{"formula": "Au₄In₃Sb (gold indium antimonide)", "sg": "Pmm2, No. 25", "case": "Ag replacing Au (next to 2 Au, 3 In and 4 Sb), 1/16 substitution", "xc": "r2SCAN meta-GGA", "lattice parameter along the a axis [angstrom]": 3.911, "lattice constant b [angstrom]": 4.136, "c lattice constant [angstrom]": 10.67, "average distance from the dopant site to its 9 nearest neighbors [angstrom]": 2.976, "volumetric strain based on volume per atom [%]": 0.123}
{"formula": "TaIr2", "sg": "Cmmm", "xc": "r2SCAN meta-GGA", "lattice parameter along the a axis [angstrom]": 3.932, "lattice constant b [angstrom]": 12.06, "c lattice constant [angstrom]": 3.869, "ρ [g cm⁻³]": 20.47, "⟨dNN⟩ [angstrom]": 2.726, "closest atom–atom distance [angstrom]": 2.703}
{"formula": "CaPt₃B (calcium platinum boride)", "sg": "P6̄m2, No. 187", "case": "Ga replacing B, 1/6 substitution", "xc": "r2SCAN meta-GGA", "lattice parameter along the a axis [angstrom]": 5.465, "c lattice constant [angstrom]": 3.090, "average distance from the dopant site to its 6 nearest neighbors [angstrom]": 2.484, "volumetric strain based on volume per atom [%]": 3.233}
{"formula": "YIr2GaSi", "sg": "P4/nmm", "xc": "r2SCAN meta-GGA", "lattice parameter along the a axis [angstrom]": 4.091, "c lattice constant [angstrom]": 10.22, "ρ [g cm⁻³]": 11.09, "⟨dNN⟩ [angstrom]": 2.544, "closest atom–atom distance [angstrom]": 2.341}
{"formula": "Mg₂Pb₄S₃Se₃", "sg": "P1, No. 1", "case": "As replacing S (site 2 of 3), 1/6 substitution", "xc": "r2SCAN meta-GGA", "lattice parameter along the a axis [angstrom]": 4.100, "lattice constant b [angstrom]": 7.094, "c lattice constant [angstrom]": 11.09, "average distance from the dopant site to its 6 nearest neighbors [angstrom]": 2.949, "volumetric strain based on volume per atom [%]": -0.010}
{"formula": "ScNiNO", "sg": "Pmmm, No. 47", "xc": "GGA-PBEsol", "lattice parameter along the a axis [angstrom]": 3.082, "lattice constant b [angstrom]": 3.085, "c lattice constant [angstrom]": 4.178}
{"formula": "Sr2MgCu3As4", "sg": "P-4m2", "case": "Al substituting for As (site 2 of 3), 1 in 16", "xc": "r2SCAN meta-GGA", "lattice parameter along the a axis [angstrom]": 4.326, "c lattice constant [angstrom]": 10.50, "average distance from the dopant site to its 4 nearest neighbors [angstrom]": 2.519, "volumetric strain based on volume per atom [%]": -0.022}
{"formula": "fergusonite lanthanum niobate", "case": "Ir replacing Nb, 1/4 substitution", "xc": "HSE06 hybrid DFT", "lattice parameter along the a axis [angstrom]": 7.197, "lattice constant b [angstrom]": 11.42, "c lattice constant [angstrom]": 5.126, "average distance from the dopant site to its 4 nearest neighbors [angstrom]": 1.907, "volumetric strain based on volume per atom [%]": -1.716}
{"formula": "KNaCu2Te2", "sg": "P-3m1", "case": "Bi substituting for Te, 1 in 8", "xc": "r2SCAN meta-GGA", "lattice parameter along the a axis [angstrom]": 4.411, "c lattice constant [angstrom]": 9.443, "average distance from the dopant site to its 3 nearest neighbors [angstrom]": 2.577, "volumetric strain based on volume per atom [%]": 1.488}
{"formula": "MnCo2Sn", "sg": "Fm-3m", "case": "Pt substituting for Mn, 1 in 8", "xc": "GGA-PBEsol", "lattice parameter along the a axis [angstrom]": 5.925, "average distance from the dopant site to its 8 nearest neighbors [angstrom]": 2.578, "volumetric strain based on volume per atom [%]": 1.249}
{"formula": "TiTa₃O₆ (titanium tantalum oxide)", "sg": "R3̄, No. 148", "case": "Cl replacing O (4-fold site), 1/24 substitution", "xc": "r2SCAN meta-GGA", "lattice parameter along the a axis [angstrom]": 7.968, "c lattice constant [angstrom]": 14.56, "average distance from the dopant site to its 4 nearest neighbors [angstrom]": 2.620, "volumetric strain based on volume per atom [%]": 2.103}
{"formula": "Ca₆Sn₂NS", "sg": "Fm3̄m, No. 225", "xc": "r2SCAN meta-GGA", "lattice parameter along the a axis [angstrom]": 10.18}
{"formula": "intermetallic CsKCdPb", "sg": "Ama2, No. 40", "xc": "r2SCAN meta-GGA", "lattice parameter along the a axis [angstrom]": 6.836, "lattice constant b [angstrom]": 8.878, "c lattice constant [angstrom]": 11.55}
{"formula": "Cd₂Zn₂Se₃Te", "sg": "C2, No. 5", "case": "Hg replacing Zn, 1/8 substitution", "xc": "r2SCAN meta-GGA", "lattice parameter along the a axis [angstrom]": 13.37, "lattice constant b [angstrom]": 6.057, "c lattice constant [angstrom]": 6.062, "average distance from the dopant site to its 4 nearest neighbors [angstrom]": 2.696, "volumetric strain based on volume per atom [%]": 1.592}
{"formula": "Nb3W9S17ClTe6", "sg": "P31m", "xc": "r²SCAN+D3(BJ)", "lattice parameter along the a axis [angstrom]": 5.700, "c lattice constant [angstrom]": 25.22}
{"formula": "InBiO₄ (indium bismuth oxide)", "sg": "P2/c, No. 13", "case": "Ga replacing In, 1/4 substitution", "xc": "r2SCAN meta-GGA", "lattice parameter along the a axis [angstrom]": 4.876, "lattice constant b [angstrom]": 5.829, "c lattice constant [angstrom]": 5.343, "average distance from the dopant site to its 6 nearest neighbors [angstrom]": 2.024, "volumetric strain based on volume per atom [%]": -3.096}
{"formula": "Zr₅RuSb₃ (zirconium ruthenium antimonide)", "sg": "P6₃/mcm, No. 193", "case": "Pb replacing Sb, 1/12 substitution", "xc": "r2SCAN meta-GGA", "lattice parameter along the a axis [angstrom]": 8.699, "c lattice constant [angstrom]": 5.885, "average distance from the dopant site to its 13 nearest neighbors [angstrom]": 3.262, "volumetric strain based on volume per atom [%]": 0.559}
{"formula": "Sc3Zr3MnSb2", "sg": "P-62m", "xc": "r2SCAN meta-GGA", "lattice parameter along the a axis [angstrom]": 7.672, "c lattice constant [angstrom]": 3.986}
{"formula": "TiSe₂ (titanium diselenide)", "sg": "Fd3̄m, No. 227", "measured": "TiSe2 (hexagonal, P-3m1): density = 5.26 g/cm³", "xc": "r2SCAN meta-GGA", "lattice parameter along the a axis [angstrom]": 10.27, "ρ [g cm⁻³]": 5.047, "⟨dNN⟩ [angstrom]": 2.560, "closest atom–atom distance [angstrom]": 2.560}
{"formula": "intermetallic Hf₄RhAu", "sg": "P4/mmm, No. 123", "case": "Ti replacing Hf (13-fold site), 1/16 substitution", "xc": "r2SCAN meta-GGA", "lattice parameter along the a axis [angstrom]": 3.228, "c lattice constant [angstrom]": 11.10, "average distance from the dopant site to its 13 nearest neighbors [angstrom]": 3.027, "volumetric strain based on volume per atom [%]": -1.024}
{"formula": "AgBO₂ (silver metaborate)", "sg": "C2/m, No. 12", "xc": "r2SCAN meta-GGA", "lattice parameter along the a axis [angstrom]": 10.09, "lattice constant b [angstrom]": 4.033, "c lattice constant [angstrom]": 5.128}
{"formula": "intermetallic Ti₄NbAl₅", "sg": "Cm, No. 8", "xc": "r2SCAN meta-GGA", "lattice parameter along the a axis [angstrom]": 17.51, "lattice constant b [angstrom]": 2.900, "c lattice constant [angstrom]": 6.671}
{"formula": "Sr₂Pd₄InAs₃ (strontium palladium indium arsenide)", "sg": "C222, No. 21", "case": "Pt replacing Pd (site 1 of 3), 1/12 substitution", "xc": "r2SCAN meta-GGA", "lattice parameter along the a axis [angstrom]": 6.207, "lattice constant b [angstrom]": 6.207, "c lattice constant [angstrom]": 10.69, "average distance from the dopant site to its 4 nearest neighbors [angstrom]": 2.546, "volumetric strain based on volume per atom [%]": 0.040}
{"formula": "MgAg₂SiS₄", "sg": "I4̄2m, No. 121", "xc": "HSE06 hybrid DFT", "lattice parameter along the a axis [angstrom]": 5.479, "c lattice constant [angstrom]": 11.66, "ρ [g cm⁻³]": 3.761, "⟨dNN⟩ [angstrom]": 2.286, "closest atom–atom distance [angstrom]": 2.137}